Simulation summary

Zr5Sb3As in P63/mcm / r2SCAN+rVV10 / theoretical density: 7.84 g cm⁻³ / energy relative to the most stable decomposition products: 14 meV per atom / cohesive energy: 5.57 eV atom⁻¹ / N(EF): 0.63 per eV per atom
YAgIn2 in P4/mmm / r2SCAN / theoretical density: 7.65 g cm⁻³ / energy relative to the most stable decomposition products: 49 meV per atom / cohesive energy: 3.37 eV atom⁻¹ / N(EF): 0.58 per eV per atom
RbErZnSe3 in Cmcm / r2SCAN / theoretical density: 5.41 g cm⁻³ / energy relative to the most stable decomposition products: -11 meV per atom
Y-123 in Pmmm / r2SCAN / theoretical density: 6.43 g cm⁻³ / energy relative to the most stable decomposition products: 9 meV per atom / cohesive energy: 5.12 eV atom⁻¹ / N(EF): 0.19 per eV per atom; vs measured: density 6.27 g/cm³ (orthorhombic)
monoclinic NbTe2 in C2/m / r2SCAN+rVV10 / theoretical density: 7.23 g cm⁻³ / energy relative to the most stable decomposition products: -52 meV per atom / cohesive energy: 4.47 eV atom⁻¹ / N(EF): 0.37 per eV per atom; vs measured: density 7.6 g/cm³
lead-tin yellow type I (Pb2SnO4) in P42/mbc / r2SCAN / theoretical density: 8.06 g cm⁻³ / energy relative to the most stable decomposition products: -24 meV per atom / cohesive energy: 4.43 eV atom⁻¹
LiBa2RuO6 in Fm-3m / r2SCAN / theoretical density: 6.07 g cm⁻³ / energy relative to the most stable decomposition products: -4 meV per atom / cohesive energy: 4.99 eV atom⁻¹ / N(EF): 0.36 per eV per atom
zirconium germanate in Cmmm / r2SCAN / theoretical density: 5.67 g cm⁻³ / energy relative to the most stable decomposition products: 146 meV per atom / cohesive energy: 6.14 eV atom⁻¹